Relaxed structures from a DFT study of O on N's site next to Zr on Al's site in AlN (P63mc)

They can include metastable forms, forms that only their symmetry keeps from distorting, and reference structures, such as a clean host or a free molecule. Many lattices were held, and may come from another functional. Learned potentials proposed many of the starting structures, and made any amorphous part.

A supercell with the defect (79 Al, 79 N, 1 O and 1 Zr atoms, net moment 2 μB), relaxed in HSE06:
160
Lattice="-12.4285 0 0 6.2142 -5.3817 9.9579 -1.5536 13.4542 0" pbc="T T T"
Al -3.11 1.796 -0.001
Al -12.5 1.925 0.034
Al -9.249 1.923 0.032
Al -7.74 4.517 0.004
Al -4.663 4.478 0
Al -1.576 4.521 0.001
Al -9.305 7.162 0.006
Al -6.206 7.182 0.002
Al -3.126 7.161 0.006
Al -10.841 9.809 0.009
Al -1.589 9.809 0.01
Al -7.761 9.862 0.001
Al -4.665 9.866 0.001
Al -9.274 12.532 0.006
Al -3.154 12.535 0.006
Al -6.214 12.559 0.01
N -10.875 -0.867 1.944
N -7.762 -0.898 1.902
N -4.66 -0.894 1.91
N -1.559 -0.897 1.903
N -9.321 1.81 1.899
N -6.215 1.791 1.896
N -3.105 1.794 1.897
N 0.001 1.812 1.901
N -10.876 4.491 1.896
N -7.763 4.49 1.904
N -4.66 4.482 1.9
N -1.556 4.49 1.899
N -9.316 7.173 1.908
N -6.211 7.176 1.905
N -3.112 7.172 1.908
N -0.001 7.178 1.898
N -10.872 9.859 1.906
N -7.763 9.866 1.906
N -4.664 9.868 1.907
N -1.556 9.859 1.907
Al -10.875 0.9 2.506
Al -7.768 0.894 2.489
Al -4.66 0.898 2.492
Al -1.553 0.895 2.49
Al -9.323 3.605 2.498
Al -6.213 3.584 2.486
Al -3.105 3.588 2.487
Al -0.001 3.607 2.502
Al -10.877 6.285 2.488
Al -7.762 6.283 2.499
Al -4.663 6.276 2.497
Al -1.554 6.284 2.489
Al -9.318 8.972 2.494
Al -6.213 8.966 2.501
Al -3.11 8.971 2.494
Al 0 8.972 2.495
Al -10.889 11.668 2.478
Al -7.766 11.659 2.497
Al -4.662 11.66 2.497
Al -1.54 11.668 2.478
N -9.318 -1.797 4.39
N -6.212 -1.793 4.396
N -3.109 -1.793 4.396
N -0.004 -1.798 4.39
N -7.771 0.899 4.386
N -4.66 0.899 4.389
N -1.549 0.899 4.386
N 1.552 0.911 4.402
N -9.326 3.59 4.387
N -6.214 3.581 4.379
N -3.101 3.584 4.382
N 0 3.594 4.394
N -7.767 6.277 4.399
N -4.66 6.274 4.398
N -1.55 6.278 4.384
N 1.549 6.278 4.383
N -9.318 8.973 4.391
N -6.214 8.958 4.412
N -3.111 8.973 4.391
N 0 8.971 4.396
Al -7.772 -0.896 4.974
Al -4.66 -0.893 4.98
Al -1.548 -0.897 4.975
Al 1.553 -0.897 4.963
Al -9.323 1.797 4.983
Al -6.216 1.792 4.979
Al -3.103 1.793 4.977
Al -0.001 1.799 4.985
Al -7.767 4.474 4.97
Al -4.658 4.47 4.968
Al -1.555 4.488 4.981
Al 1.554 4.489 4.984
Al -9.33 7.179 4.966
Al -6.213 7.159 5.005
Al -3.099 7.178 4.966
Al 0 7.177 4.978
Al -7.768 9.868 4.984
Al -4.66 9.868 4.984
Al -1.557 9.867 4.983
Al 1.556 9.868 4.983
N -6.207 -3.576 6.888
N -3.113 -3.576 6.888
N -0.009 -3.595 6.889
N 3.117 -3.592 6.889
N -7.773 -0.891 6.874
N -4.66 -0.889 6.881
N -1.546 -0.893 6.874
N 1.552 -0.903 6.872
N -6.216 1.79 6.878
N -3.1 1.786 6.874
N 0.002 1.796 6.881
N 3.102 1.788 6.878
N -7.776 4.454 6.855
N -4.652 4.452 6.854
N -1.552 4.484 6.881
N 1.554 4.485 6.882
N -6.213 7.124 6.926
N -9.348 7.183 6.853
N -3.08 7.181 6.853
N 0 7.176 6.873
Al -7.835 6.244 7.434
Al -4.593 6.242 7.433
Al -6.218 -1.773 7.46
Al -3.102 -1.774 7.462
Al 0.001 -1.798 7.463
Al 3.107 -1.795 7.462
Al -7.772 0.902 7.466
Al -4.659 0.906 7.467
Al -1.547 0.898 7.468
Al 1.551 0.89 7.465
Al -6.215 3.589 7.462
Al -3.1 3.576 7.472
Al 0.001 3.588 7.473
Al 3.101 3.577 7.474
Al -1.543 6.278 7.469
Al 1.544 6.279 7.47
Al -6.214 8.976 7.457
Al -3.127 8.957 7.472
Al 0.001 8.967 7.463
Al 3.128 8.959 7.473
N -4.456 6.134 9.298
N 4.456 6.135 9.299
N -1.583 -4.486 9.384
N 1.555 -4.485 9.368
N 4.69 -4.483 9.385
O -4.661 -4.012 9.375
N 0 -1.8 9.369
N 3.107 -1.794 9.368
N -6.24 -1.719 9.361
N -3.081 -1.719 9.364
N -4.658 0.915 9.368
N -1.536 0.905 9.368
N 1.546 0.881 9.368
N 4.65 0.915 9.367
N -3.077 3.547 9.371
N 3.075 3.547 9.371
N -6.215 3.587 9.366
N 0.003 3.586 9.371
N -1.518 6.276 9.368
N 1.519 6.279 9.368
Zr -6.214 7.248 9.614
Al 0.004 -3.59 9.957
Al -4.661 -0.865 9.955
Al -6.218 1.798 9.955

A supercell with the defect (79 Al, 79 N, 1 O and 1 Zr atoms), relaxed in HSE06:
160
Lattice="-12.4285 0 0 6.2142 -5.3817 9.9579 -1.5536 13.4542 0" pbc="T T T"
Al -12.434 1.778 0.001
Al -9.315 1.771 0.009
Al -4.647 4.493 0.012
Al -1.53 4.513 0.017
Al -6.186 7.176 0.001
Al -3.082 7.176 0.002
Al -10.894 9.834 0.021
Al -1.545 9.854 0.004
Al -12.436 12.545 0.01
N -10.889 4.315 1.817
N -9.188 7.27 1.821
N -10.88 -0.907 1.911
N -7.765 -0.909 1.903
N -4.656 -0.888 1.897
N -1.567 -0.901 1.898
N -9.312 1.764 1.906
N -6.212 1.795 1.903
N -3.106 1.8 1.9
N -0.016 1.761 1.901
N -7.775 4.488 1.895
N -4.659 4.492 1.914
N -1.541 4.517 1.934
N -6.195 7.181 1.898
N -3.118 7.181 1.909
N -10.898 9.842 1.936
N -7.751 9.895 1.895
N -4.657 9.868 1.904
N -1.566 9.881 1.911
Zr -10.949 6.318 2.21
Al -10.877 0.886 2.494
Al -7.758 0.885 2.489
Al -4.658 0.901 2.487
Al -1.568 0.884 2.49
Al -9.305 3.548 2.489
Al -0.029 3.532 2.503
Al -6.215 3.588 2.488
Al -3.112 3.585 2.499
Al -7.732 6.283 2.491
Al -4.671 6.285 2.503
Al -9.29 9.023 2.502
Al -6.211 8.975 2.486
Al -3.111 8.973 2.511
Al -10.874 11.667 2.502
Al -7.757 11.674 2.489
Al -4.666 11.659 2.489
Al -1.572 11.677 2.499
Al -1.688 6.259 2.651
Al -0.051 9.104 2.655
O -0.289 7.348 2.833
N -9.311 -1.767 4.397
N -6.215 -1.793 4.389
N -3.109 -1.797 4.391
N -0.015 -1.768 4.399
N -7.763 0.906 4.389
N -4.662 0.891 4.39
N -1.557 0.901 4.39
N 1.553 0.898 4.391
N -9.335 3.59 4.38
N -6.225 3.592 4.388
N -3.126 3.572 4.394
N -0.012 3.584 4.395
N -7.785 6.287 4.384
N -4.696 6.285 4.399
N 1.532 6.288 4.42
N -9.328 8.982 4.397
N -6.22 8.97 4.388
N -3.107 8.969 4.414
N -1.686 6.213 4.533
N -0.005 9.12 4.537
Al -0.07 7.218 4.867
Al -7.762 -0.884 4.977
Al -4.663 -0.904 4.972
Al -1.563 -0.887 4.981
Al 1.553 -0.893 4.989
Al -9.323 1.798 4.974
Al -6.211 1.798 4.974
Al -3.111 1.789 4.974
Al 0.003 1.79 4.983
Al -1.578 4.447 5.032
Al -7.783 4.491 4.971
Al -4.67 4.49 4.977
Al 1.542 4.499 4.985
Al -9.347 7.178 4.986
Al -6.238 7.179 4.991
Al -3.168 7.178 5.049
Al -7.768 9.867 4.983
Al -4.668 9.864 4.983
Al -1.587 9.915 5.048
Al 1.575 9.914 5.04
N -0.021 7.19 6.847
N -6.214 -3.597 6.879
N -3.114 -3.598 6.88
N -0.027 -3.57 6.931
N 3.127 -3.567 6.927
N -7.764 -0.893 6.872
N -4.658 -0.918 6.869
N -1.551 -0.896 6.878
N 1.559 -0.896 6.891
N -6.194 1.787 6.878
N -3.09 1.799 6.872
N 0.015 1.792 6.878
N 3.113 1.8 6.87
N -7.776 4.485 6.868
N -4.664 4.488 6.873
N -1.55 4.464 6.915
N 1.55 4.481 6.884
N -9.326 7.179 6.885
N -6.227 7.17 6.891
N -3.141 7.182 6.933
Al -7.764 0.9 7.45
Al -4.629 0.877 7.431
Al -6.218 3.591 7.449
Al -1.554 6.285 7.447
Al 1.526 6.291 7.439
Al -0.004 8.972 7.45
Al -6.224 -1.804 7.451
Al -3.095 -1.808 7.453
Al 0.003 -1.781 7.492
Al 3.118 -1.778 7.496
Al -1.535 0.896 7.453
Al 1.568 0.9 7.472
Al -3.114 3.596 7.465
Al 0.007 3.582 7.481
Al 3.105 3.591 7.47
Al -7.782 6.274 7.475
Al -4.681 6.269 7.498
Al -6.219 8.963 7.476
Al -3.12 8.971 7.502
Al 3.11 8.965 7.484
N -6.229 -1.815 9.346
N -3.074 -1.832 9.348
N -4.548 0.831 9.319
N -1.505 0.889 9.347
N 4.67 0.901 9.338
N -6.219 3.582 9.339
N -4.661 -4.495 9.378
N -1.551 -4.496 9.393
N 1.558 -4.479 9.365
N 4.661 -4.495 9.378
N 0.014 -1.788 9.387
N 3.126 -1.777 9.397
N 1.578 0.9 9.373
N -3.107 3.609 9.355
N 0.007 3.585 9.379
N 3.112 3.587 9.374
N -7.773 6.269 9.376
N -4.671 6.257 9.398
N -1.55 6.284 9.361
N 1.546 6.277 9.356
Al -4.645 -0.976 9.869
Al -1.545 -0.9 9.95
Al -6.142 1.753 9.874
Al -3.033 1.818 9.873
Al -1.545 4.497 9.946
Al 0.001 7.181 9.947
Al 0.007 -3.59 9.956
Al 3.11 -3.584 9.952
Al 1.559 4.489 9.956
Al -3.106 7.16 9.957
Al 3.098 7.165 9.953
